Calculated properties

ScFe2SiC (Cmcm) | r2SCAN | rigidity modulus: 76.9 GPa | elastic modulus (E): 198 GPa | ν: 0.29 | crystal density: 5.27 g/cm³ | inverse volume compressibility: 154 GPa | Ranganathan–Ostoja-Starzewski anisotropy index: 0.58
KSi2O4(OH) (C2/m) | r2SCAN | rigidity modulus: 16.6 GPa | elastic modulus (E): 42.8 GPa | ν: 0.29 | crystal density: 2.37 g/cm³ | inverse volume compressibility: 33.1 GPa | Ranganathan–Ostoja-Starzewski anisotropy index: 1.6 [experiment: KSi2O4(OH) (phase not stated): density 2.417 g/cm³ (orthorhombic)]
La2Ni2Zn (Cmmm) | r2SCAN | rigidity modulus: 18.8 GPa | elastic modulus (E): 51.3 GPa | ν: 0.36 | crystal density: 7.15 g/cm³ | inverse volume compressibility: 61.1 GPa | Ranganathan–Ostoja-Starzewski anisotropy index: 0.76
HfAgAu4 (C2/m) | r2SCAN | rigidity modulus: 28.7 GPa | elastic modulus (E): 80.7 GPa | ν: 0.40 | crystal density: 16.5 g/cm³ | inverse volume compressibility: 131 GPa | Ranganathan–Ostoja-Starzewski anisotropy index: 14
Ba2AgZn (P4/mmm) | r2SCAN | rigidity modulus: 13.4 GPa | elastic modulus (E): 33.8 GPa | ν: 0.27 | crystal density: 5.47 g/cm³ | inverse volume compressibility: 24.1 GPa | Ranganathan–Ostoja-Starzewski anisotropy index: 0.04
Sc2NbCo2 (Immm) | r2SCAN | rigidity modulus: 40.7 GPa | elastic modulus (E): 109 GPa | ν: 0.34 | crystal density: 5.92 g/cm³ | inverse volume compressibility: 111 GPa | Ranganathan–Ostoja-Starzewski anisotropy index: 0.88
Gd7LuO12 (I2_12_12_1) | r2SCAN | rigidity modulus: 60.2 GPa | elastic modulus (E): 159 GPa | ν: 0.32 | crystal density: 7.86 g/cm³ | inverse volume compressibility: 144 GPa | Ranganathan–Ostoja-Starzewski anisotropy index: 0.12
La4IrSi3 (Pmm2) | r2SCAN | rigidity modulus: 25.3 GPa | elastic modulus (E): 67.7 GPa | ν: 0.34 | crystal density: 6.74 g/cm³ | inverse volume compressibility: 68.4 GPa | Ranganathan–Ostoja-Starzewski anisotropy index: 0.87
MgHf4Zn5 (P4/mmm) | r2SCAN | rigidity modulus: 43.9 GPa | elastic modulus (E): 116 GPa | ν: 0.32 | crystal density: 10.1 g/cm³ | inverse volume compressibility: 105 GPa | Ranganathan–Ostoja-Starzewski anisotropy index: 2.3
BaRuSn3 (I4mm) | r2SCAN | rigidity modulus: 19.5 GPa | elastic modulus (E): 53.2 GPa | ν: 0.37 | crystal density: 7.34 g/cm³ | inverse volume compressibility: 66.1 GPa | Ranganathan–Ostoja-Starzewski anisotropy index: 1.6
ScNi9Al2 (P4/mmm) | r2SCAN | rigidity modulus: 93.0 GPa | elastic modulus (E): 239 GPa | ν: 0.29 | crystal density: 7.60 g/cm³ | inverse volume compressibility: 187 GPa | Ranganathan–Ostoja-Starzewski anisotropy index: 0.96
Ag8Al (I4/mmm) | r2SCAN | rigidity modulus: 30.1 GPa | elastic modulus (E): 82.5 GPa | ν: 0.37 | crystal density: 9.65 g/cm³ | inverse volume compressibility: 106 GPa | Ranganathan–Ostoja-Starzewski anisotropy index: 1.8
Ti5InGa4 (P4/mmm) | r2SCAN | rigidity modulus: 71.9 GPa | elastic modulus (E): 180 GPa | ν: 0.25 | crystal density: 6.51 g/cm³ | inverse volume compressibility: 122 GPa | Ranganathan–Ostoja-Starzewski anisotropy index: 0.64
MnNi5As (P4/mmm) | r2SCAN | rigidity modulus: 74.3 GPa | elastic modulus (E): 195 GPa | ν: 0.31 | crystal density: 8.35 g/cm³ | inverse volume compressibility: 172 GPa | Ranganathan–Ostoja-Starzewski anisotropy index: 0.70
Co3CrSe4 (P-43m) | r2SCAN | rigidity modulus: 23.9 GPa | elastic modulus (E): 58.6 GPa | ν: 0.23 | crystal density: 5.42 g/cm³ | inverse volume compressibility: 36.0 GPa | Ranganathan–Ostoja-Starzewski anisotropy index: 0.00
Ta4CSe5 (C2/m) | r2SCAN | rigidity modulus: 51.3 GPa | elastic modulus (E): 123 GPa | ν: 0.20 | crystal density: 9.69 g/cm³ | inverse volume compressibility: 63.2 GPa | Ranganathan–Ostoja-Starzewski anisotropy index: 0.66